Computed values

| crystal | case | method | remark | result |
|---|---|---|---|---|
| V_O + H near the HfO₂/GaN(0001) interface | interface 1 between GaN (Ga face, (0001)) and amorphous HfO₂, 0.8 Å into the HfO₂ | HSE06 | one site in one model; includes a wider rearrangement of the stack; a lower structure may be missing; not checked against measurements | passivation energy ΔE_pass w.r.t. molecular H₂ at E_F − E_VBM = E_g/2 in GaN (< 0 if exothermic) -0.87 eV |
| C on Si's site with added H near the interface of pseudomorphic Si0.75Ge0.25 on Si(001) | depth in Si₀.₇₅Ge₀.₂₅ = 3.4 Å, relative to interface 1 | HISS | one site in one model; not checked against measurements | passivation energy ΔE_pass w.r.t. molecular H₂ at E_F − E_VBM = E_g/2 in Si₀.₇₅Ge₀.₂₅ (< 0 if exothermic) 0.45 eV |
| O vacancy with added H near the interface of HfO₂/SiO₂ on Si(001) | a-SiO₂, 0.1 Å from interface 1 = upper Si(001) surface in contact with SiO₂ | HISS | one site in one model; not checked against measurements | passivation energy relative to H₂ molecules (negative if exothermic) with the Fermi level at Si midgap 0.60 eV |
| C on O's site with added H near the interface of amorphous Al2O3 on β-Ga2O3(-201) | at a depth of 3.4 Å inside the β-Ga₂O₃, measured from interface 1 | HISS | one site in one model; includes a wider rearrangement of the stack; an unsure charge correction; its depth differs with its charge; the passivant doesn't stay bonded at the defect; not checked against measurements | passivation reaction energy (negative if exothermic) exchanging atoms with H2 molecules (Fermi level at mid-gap of β-Ga2O3) -0.49 eV |